| compound | case | functional | remark | result |
|---|---|---|---|---|
| CH3OH* dissociation to CH2OH* + H* on O/Rh(111) with 11.9 O atoms/nm² | A = 1.01 nm² | r2SCAN+rVV10//rev-vdW-DF2 | the same calculation in rev-vdW-DF2 missed its lab check on clean surfaces' barriers; the barrier may be too high, as the path starts above the reactants' lowest state; the slab's lower magnetic state isn't used | energy barrier for the surface reaction from the adsorbed initial state 1.09 eV; change in transition-state energy from the clean surface, with both energies relative to the gas 0.24 eV |
| dissociation of adsorbed CH3 into adsorbed CH2 and H on Ru(10-15) with 7.4 preadsorbed CH3 per nm² | A = 1.35 nm² | optB88-vdW//rev-vdW-DF2 | the same calculation in rev-vdW-DF2 missed its lab check on clean surfaces' barriers | energy barrier for the surface reaction from the adsorbed initial state 0.47 eV; reverse reaction barrier with respect to separately adsorbed products 0.59 eV; change in transition-state energy from the clean surface, with both energies relative to the gas 0.75 eV |